| formula | space group | case | method | remark | result | experiment |
|---|---|---|---|---|---|---|
| reaction GeH₃(SiH₃)(g) + e⁻ → GeH₃⁻(g) + SiH₃⁺(g) + e⁻ | - | - | PBE0-D3(BJ)//ωB97X-D3(BJ) | not checked against measurements | thermochemical threshold energy at 0 K 9.69 eV | - |
| amorphous Ta₂O₅ with 4.7 OH per 100 Å² of surface | - | reaction O-H* + Ru(tmm)(CO)3 → O-Ru(CO)3(tmm·H)* (Ru(tmm)(CO)3 = tricarbonyl(trimethylenemethane)ruthenium) at a full inhibitor layer of butanethiol (bound by BuSH + OH* → C4H9S* + H2O; 3.1 per nm²), less one molecule per cell,, 1.27 nm² cell | ωB97M-V//r²SCAN+rVV10 | not checked against measurements; one patch of a glass that a learned potential made; the slab has a lower form | reaction energy (from the separated reactants to the adsorbed products) -1.15 eV | - |
| amorphous Al₂O₃ with 7.2 OH per 100 Å² of surface | - | reaction [C6H13S]* + Mo(CO)6 → [C6H13S]Mo(CO)5* + CO at a full inhibitor layer of hexanethiol (bound by HexSH + OH* → C6H13S* + H2O; 4.5 per nm²), less one molecule per cell,, 1.11 nm² cell, gas at 10 Pa | transition-state theory on optB88-vdW//r²SCAN+rVV10 | not checked against measurements; one patch of a glass that a learned potential made; the slab has a lower form; with estimated vibrations | Arrhenius activation energy of the reaction from the adsorbed state (250 °C) 2.39 eV; log10 of the rate constant of the reaction from the adsorbed state in s⁻¹ (250 °C) -10.8; log10 of the reverse rate constant in s⁻¹ (250 °C) 4.9; log10 of the reaction probability per collision (250 °C) -21.3 | - |
| CuCl₂ (001) | - | reaction Cu* + Cl* + HI(g) → CuI* + HCl(g) at a top Cu atom (originally bonded to 4 Cl), 1.67 nm² cell | rev-vdW-DF2//r²SCAN+rVV10 | not checked against measurements; a lower magnetic state may exist; its electronic state is in doubt | reaction energy of the ligand's uptake -0.31 eV | - |
| an isolated pair of neutral Sc and Pt atoms | - | lowest electronic state found, relative to the separate atoms | scalar-relativistic Hartree-Fock | not checked against measurements; lacks spin-orbit coupling, which matters here | interaction energy (1.6 Å apart) 7.562 eV; interaction energy (1.8 Å apart) 1.996 eV; interaction energy (2 Å apart) -0.091 eV | - |
| Ru (011̄9) surface | P6₃/mmc | unreconstructed, vicinal to (0001) | RPBE on rescaled PBEsol geometries | not checked against measurements | work function 4.57 eV | Ru (hcp, P63/mmc): work function 4.52 eV (photoelectric) |
| Ti_Mo point defect in suspended monolayer 2H-MoS₂ | - | - | rev-vdW-DF2 | such values missed their lab check | transition level above valence band (+1/0) -0.22 eV; transition level below conduction band (+1/0) 1.95 eV; transition level relative to the vacuum level (+1/0) -6.38 eV; transition level above valence band (0/-1) 0.66 eV; transition level below conduction band (0/-1) 1.06 eV; transition level relative to the vacuum level (0/-1) -5.50 eV | - |
| α-quartz SiO2(10-10) with 7.6 vicinal silanols per nm² | - | etch step (*O)3Si(OH) + HF(g) → (*O)3SiF + H2O(g) (HF replacing OH, with a neighbouring group of the surface as the proton's relay), 1.31 nm² cell | r²SCAN+rVV10 | - | zero-point correction to the activation barrier (from the adsorbed state) 0.00 eV; zero-point correction to the transition-state energy (relative to the separated reactants) 0.08 eV; zero-point correction to the adsorption energy before reaction 0.08 eV; zero-point correction to the reaction energy (from the separated reactants to the separated products) -0.01 eV | - |
| gaseous RuO2Cl2 | - | name: dichlorodioxoruthenium | binary-encounter-Bethe (BEB) theory on Hartree-Fock orbitals with an ωB97M-V threshold | not checked against measurements; its ionization threshold is unsure; Hartree-Fock's electronic state may differ from DFT's | peak total electron-impact ionization cross section 12.2 Å²; electron energy at the peak of the ionization cross section 84 eV | - |
| free-standing (101) slab of polar orthorhombic (Pca21) Hf₀.₅Zr₀.₅O₂ with 8 cation layers | - | polar axis c, Hf and Zr in alternate planes, with 1 × (OH⁻ added on the positive face and H⁺ added on the negative face) per 37 Å² cell | HSE06 on r²SCAN+rVV10 geometries | not checked against measurements | surface energy (mean of both faces, relative to the crystal and free H2O at 0 K) 1.19 J/m2; energy relative to the bulk monoclinic (P21/c) phase and free H2O at 0 K 409.3 meV per cation; energy of the crystal that it was cut from relative to the bulk monoclinic (P21/c) phase 66.5 meV per cation; energy change from the bare film (per pair of charges put on the faces, taking up H2O, negative if favorable) -2.764 eV | - |
| Ni-site W at the [11̄0] symmetric tilt Σ3 (111) grain boundary in CsCl-type NiAl | - | substituting for Ni 2.6 Å from the boundary plane, one solute atom per 0.57 nm² | r2SCAN | not checked against measurements | segregation energy from a substitutional site in bulk NiAl (negative if bound) -0.50 eV | - |
| intermetallic RuAl | Pm3̄m | silicon incorporated on the ruthenium sublattice (Si(Ru)) | r²SCAN + defect scattering theory | not checked against measurements | residual resistivity in the dilute limit 7.83 μΩ cm per at.% | - |
| wz-AlN:Zn,Ti with 8.33% Zn and 8.33% Ti as percentages of all cation sites | - | stress-free, one quasi-random Al40Zn4Ti4N48 cell, uniform polarization reversal through the layered hexagonal structure | r²SCAN+rVV10 | - | volume per cation site (at the transition state) 20.10 Å³; c/a ratio (at the transition state) 1.300; theoretical band gap (at the transition state) 1.60 eV | - |
| isolated Ir adatom on strained Rh(111) (in-plane ε_xx = ε_yy = −3%) | - | - | r²SCAN+rVV10 | this method missed its lab check on metal adatoms; the program warned about an electronic state; functionals disagree on its spin; the slab's magnetism may be an artefact | adsorption energy from the free atom (negative if bound) -5.051 eV | - |
| a free-standing (11-20) film of 10 cation layers cut from wurtzite (P63mc) AlN | - | with 4 H2O taken up on each face per 27 Å² cell | r²SCAN on r²SCAN+rVV10 geometries | not checked against measurements; some molecules are loosely bound and turn easily; sensitive to the arrangement of H | magnitude of the difference between its faces' vacuum levels 0.00 eV | - |
| 0.25 ML O(fcc)/Ir(111)-(2×2) | - | F atom (bonded to Ir of the surface; accepting an H bond from O) of reacted HF (split into F (on Ir) and H (on O)), coverage 0.98 per nm² | r²SCAN on r²SCAN+rVV10 geometries | other products may be lower | Bader charge of F (ground state) -0.62 e; Bader charge of F (with the core hole, counting its charge) -0.01 e; adsorbate's gain of Bader electrons with the core hole (which overstates the charge transfer) 0.38 | - |
| amorphous InGaZnO₄ | - | O atom (bonded to 2 In and 2 Zn; 2.70 Å from the defect) at an O vacancy (charge +2; the missing O was bonded to 2 In and 1 Zn; nearest metals Zn at 2.0 Å, In at 2.1 Å, In at 2.3 Å, Zn at 2.7 Å and Zn at 3.1 Å) | r2SCAN | such values missed their lab check; a learned potential made the glass | quadrupole coupling C_Q of ¹⁷O -2.69 MHz; field-gradient asymmetry η 0.43 | - |
| In-Ga-Zn oxide (amorphous, 5:1:6 metal atomic ratio) | - | O atom (bonded to 2 In and 2 Zn; 2.76 Å from the defect) at an O vacancy holding two H (charge +2; as one H on metal and a hydroxyl; the missing O was bonded to 1 In, 1 Ga and 1 Zn; nearest metals Zn at 1.7 Å, Ga at 2.0 Å, In at 2.8 Å, Zn at 3.3 Å and Zn at 3.3 Å) | r2SCAN | not checked against measurements; a learned potential made the glass; without the cell's charged background, about 0.2 eV higher per unit of positive charge; with the core hole its sign may differ | initial-state O 1s binding-energy shift (relative to its element's mean in the defect-free film) 0.30 eV; initial-state O 1s binding-energy shift (relative to the same atom without the defect) 0.06 eV | - |
| I loss from MoOI₃* to give MoOI₂* and I* on the Si-terminated (101̄1) facet of hexagonal-phase MoSi₂ | - | - | RPBE//rev-vdW-DF2 | this method puts whole depositions too far uphill; the surface itself rearranges | reaction energy (each species adsorbed separately) -0.87 eV | - |
| gas-phase reaction Zr(iPr)(OMe)3 → Zr(OMe)3 + iPr | - | - | PBE0-D3(BJ) | - | Zr-C distance to the leaving ligand in the reactant 2.244 Å; total Wiberg-Mayer bond order to the leaving ligand 0.80; relaxed force constant of the bond that breaks 170 N/m; Bader charge on the leaving ligand in the reactant -0.53 e; electronic dissociation energy to unrelaxed fragments 301 kJ/mol | - |
| the first transition state in the aqueous cleavage of the Si-H bond of SiH(SiH3)2-H (a cluster model of silicon) by OH⁻ | - | no further explicit waters, etchant at 1 mol/L, associative path; at this point: Si-O forms | B3LYP-D4/C-PCM | - | Si-H distance (bond to the leaving group) 1.487 Å; magnitude of the imaginary frequency 78 cm-1; Si-O distance (forming bond) 3.187 Å; angle between the forming bond and the bond to the leaving group 73 degrees | - |
| layer of adsorbed NH₂ on N-terminated ε-TaN(101̄1) | - | 1.12 nm² cell | RPBE//rev-vdW-DF2 | not checked against measurements; the surface itself rearranges | mean formation energy per adsorbate (11.6 per nm², against NH3(g) and H2(g)) -0.22 eV | - |
| polar orthorhombic ZrO₂ (space group 29) with cation-site Mg at 3.12% and compensating O vacancies on 1.56% of the O sublattice | - | (111) film at -1% biaxial strain, one quasi-random Zr31MgO63 cell, single domain, axis 1 the long one and 3 along the polarization as counted from fluorite | LDA | not checked against measurements | elastic constant C44 82 GPa; elastic constant C55 88 GPa; elastic constant C66 122 GPa | - |
| polar orthorhombic ZrO₂ (space group 29) with cation-site Er at 6.25% and compensating O vacancies on 1.56% of the O sublattice | - | stress-free, one quasi-random Zr30Er2O63 cell | r²SCAN+rVV10 | - | effective coordination number of Er 6.4; mean bond length of Er 2.251 Å; effective coordination number of Zr 6.6; mean bond length of Zr 2.144 Å; effective coordination number of O 3.4; mean bond length of O 2.147 Å | - |